First-principles data

With r2SCAN, we obtain for nitrogen interstitial at the 90-degree Si-core basal-plane Shockley partial in SiC in P63mc, #186 (4H polytype, Burgers vector 1/3⟨1-100⟩, line along ⟨11-20⟩, glide plane (0001), core structure: glide set, with the single-period reconstruction, one defect per 12.3 Å of line) a d_NN(N) at the dislocation core, q = 0 of 1.49 Å, a Loewdin partial charge of the nitrogen atom at the dislocation core, for overall defect charge 0 of -0.72 e, a Hirshfeld moment on the N atom at the dislocation core (q = 0) of 0.01 μB, a lowest-energy site to core center distance (q = 0) of 0.6 Å and an excess Voronoi volume, in the undecorated dislocation core, of the lowest-energy site for defect charge 0 of 6.5 %.